Simulation summary

With B3LYP-D4/C-PCM with 12 explicit outer waters, we obtain for the [SiO(H2SiO4)(OH)2]²⁻ anion in water (tetrahedral, singlet, ligand bound by 1 O, protonated at O ×2; ligand, in any protonation state: silicate) a ⟨r(Si–O_lig)⟩ of 1.639 Å, a mean Si–O(oxido) bond length of 1.588 Å, an average Si–O(hydroxide) bond length of 1.663 Å, a number of hydrogen bonds donated to outer-sphere water molecules of 4 and a hydrogen-bond number NHB (donor: outer waters, acceptor: solute) of 9.